DFT results

Compound	Space group	Case	Method	Remark	Result
Ir	Fm-3m, No. 225	free-standing 1.09 nm thick (110) film, thickness: 8 atomic layers, top-side adsorbate: ordered O at 9.5 atoms/nm², temperature: 300 K, transport direction: [1-10]	r²SCAN	not checked against measurements	ballistic conductance per width (Fermi level shifted by -0.2 eV) 17.2 G₀/nm; ballistic conductance per width (Fermi level shifted by -0.1 eV) 19.2 G₀/nm; ballistic conductance per width (Fermi level shifted by +0.1 eV) 18.3 G₀/nm; ballistic conductance per width (Fermi level shifted by +0.2 eV) 18.9 G₀/nm
oxygen vacancy defect in a monoclinic-phase HfO2(010) capacitor with top and bottom TiN(001) electrodes and 7.5 more oxygen atoms per nm²	-	interface #1, 1.6 Å from the electrode's outermost atomic layer, first shell of 1 Hf and 1 Ti, 9.4×10¹³/cm²	GGA-PBEsol	one site in one model; only metastable here; only its sign was checked against measurements	shift of the electron barrier (positive if the effective work function rises) -0.19 eV
ZrSi2	Cmcm, No. 63	B substituting for Si, 4c silicon site, first neighbor another silicon atom 2.60 Å away	r²SCAN + defect scattering theory	not checked against measurements	residual resistivity in the dilute limit (averaged over directions) 2.33 μΩ cm per at.%; residual resistivity in the dilute limit (along a) 1.32 μΩ cm per at.%; residual resistivity in the dilute limit (along b) 4.65 μΩ cm per at.%; residual resistivity in the dilute limit (along c) 1.01 μΩ cm per at.%
the gas-phase ion-pair formation e⁻ + ZrF4(OH2) → ZrF3(OH2)⁺ + F⁻ + e⁻	-	-	PBE0-D3(BJ)//ωB97X-D3(BJ)	not checked against measurements	thermochemical threshold energy at 0 K 9.61 eV